Crystal, Case, Method, Remark, "Homogeneous-switching coercive field from the path's steepest slope, forward [MV/cm]", "E_c,int from the path's maximum slope, backward direction [MV/cm]"
selenium-substituted Zn0.67Mg0.33O in the wurtzite structure at an anion-site concentration of 8.33%, "σ = 0, Zn32Mg16O44Se4 SQS (one configuration), homogeneous P reversal, wurtzite → h-BN-like → inverted wurtzite", r2SCAN+rVV10, this method missed its lab check; real films switch at far lower fields, 21.2, 18.9
polar Pca2₁ phase of ZrO2 with 6.25 cat.% La and 6.25 cat.% Ta, "ε = -2% (biaxial), (001) film, Zr28La2Ta2O64 SQS supercell, uniform P reversal, oxygen moving across the cation planes via a Pbcm structure", r²SCAN, the same calculation in r2SCAN+rVV10 missed its lab check; real films switch at far lower fields, 13.8, 12.8
Ti-doped polar orthorhombic Hf0.5Zr0.5O2 (Pca2₁) with Ti on 12.5% of cation sites, "Hf14Zr14Ti4O64 SQS (one configuration), (001) film strained biaxially by 0%, collective polarization reversal, o-t-o path", PBEsol, the same calculation in r2SCAN+rVV10 missed its lab check; the tetragonal structure is distorted; real films switch at far lower fields, 10.2, 12.3
"(Be, Ge)-codoped w-AlN with Be on 16.7% and Ge on 16.7% of cation sites", "σ = 0, Al32Be8Ge8N48 SQS (one configuration), homogeneous P reversal, wurtzite → h-BN-like → inverted wurtzite", LDA, the same calculation in r2SCAN+rVV10 missed its lab check; real films switch at far lower fields, 32.0, 32.0
polar orthorhombic (space group No. 29) HfO2 co-substituted with La (3.12% of cation sites) and Y (3.12% of cation sites) plus compensating O-site vacancies (1.56% of O sites), "0 GPa, one Hf30LaYO63 quasirandom supercell, spatially uniform +P to −P switching, tetragonal pathway", r²SCAN, the same calculation in r2SCAN+rVV10 missed its lab check; the tetragonal structure is distorted; real films switch at far lower fields, 16.4, 12.8
O-deficient orthorhombic Pca2_1 ZrO2 with uncompensated vacancies on 3.12% of the O sites, "(111) film, in-plane strain 0% (biaxial), Zr32O62 cell, uniform P → −P via Pbcm, O ions crossing cation planes", r2SCAN+rVV10, this method missed its lab check; real films switch at far lower fields, 12.8, 12.7
polar orthorhombic (Pca21) ZrO2 with Sr on 3.12% of the cation sites and Ta on 6.25% of the cation sites, "stress-free, one quasi-random Zr29Ta2SrO64 cell, uniform polarization reversal with oxygen crossing the cation planes, through Pbcm", r²SCAN, the same calculation in r2SCAN+rVV10 missed its lab check; real films switch at far lower fields, 15.1, 15.7
polar orthorhombic (Pca21) ZrO2 with Ho on 6.25% of the cation sites and compensating vacancies on 1.56% of the O sites, "fully relaxed at zero stress, one Zr30Ho2O63 special quasirandom structure, uniform switching path that exchanges the polar and spacer layers", r2SCAN+rVV10, this method missed its lab check; real films switch at far lower fields, 7.4, 5.7
polar orthorhombic (Pca21) ZrO2 with Tm on 6.25% of the cation sites and compensating vacancies on 1.56% of the O sites, "0 GPa, one Zr30Tm2O63 quasirandom supercell, spatially uniform +P to −P switching, tetragonal pathway", r2SCAN+rVV10, this method missed its lab check; real films switch at far lower fields, 7.6, 6.2
polar orthorhombic (Pca21) ZrO2 with uncompensated vacancies on 1.56% of the O sites, "(001) film at +2% biaxial strain, Zr32O63 cell, uniform polarization reversal with the polar and spacer layers swapping roles", PBEsol, the same calculation in r2SCAN+rVV10 missed its lab check; real films switch at far lower fields, 26.7, 23.1
polar orthorhombic (Pca21) ZrO2 with Y on 6.25% of the cation sites and Cl on 3.12% of the anion sites, "fully relaxed at zero stress, one Zr30Y2O62Cl2 special quasirandom structure, uniform switching path that exchanges the polar and spacer layers", r²SCAN, the same calculation in r2SCAN+rVV10 missed its lab check; another path to the same state is lower; real films switch at far lower fields, 8.7, 3.7
wurtzite Al0.75Sc0.25N with O on 6.25% of the anion sites and compensating vacancies on 2.08% of the cation sites, "(0001) film at +1% biaxial strain, one quasi-random Al35Sc12N45O3 cell, uniform polarization reversal through the layered hexagonal structure", r²SCAN, the same calculation in r2SCAN+rVV10 missed its lab check; real films switch at far lower fields, 24.6, 22.8
"(Mg, Zr)-codoped w-AlN with Mg on 8.33% and Zr on 8.33% of cation sites", "uniform switching path through layered-hexagonal, (0001) film, ε_biax = -3%, one quasirandom Al40Mg4Zr4N48 cell", LDA, the same calculation in r2SCAN+rVV10 missed its lab check; real films switch at far lower fields, 42.1, 41.7
wurtzite-type AlN with yttrium substituted on 33.3% of the cation sites, "uniform switching path through layered-hexagonal, (0001) film, ε_biax = +3%, one quasirandom Al32Y16N48 cell", r²SCAN, the same calculation in r2SCAN+rVV10 missed its lab check; real films switch at far lower fields, 20.2, 20.8
O-deficient orthorhombic Pca2_1 Hf0.5Zr0.5O2 with uncompensated vacancies on 1.56% of the O sites, "Hf16Zr16O63 SQS (one configuration), (111) film strained biaxially by -2%, collective polarization reversal, o-t-o path", r2SCAN+rVV10, this method missed its lab check; real films switch at far lower fields, 11.4, 12.4
polar orthorhombic (Pca21) ZrO2 with Sc on 12.5% of the cation sites and compensating vacancies on 3.12% of the O sites, "ε = +2% (biaxial), (001) film, Zr28Sc4O62 SQS supercell, uniform P reversal, oxygen moving across the cation planes via a Pbcm structure", r2SCAN+rVV10, this method missed its lab check; the polar phase is strongly distorted; real films switch at far lower fields, 16.6, 16.3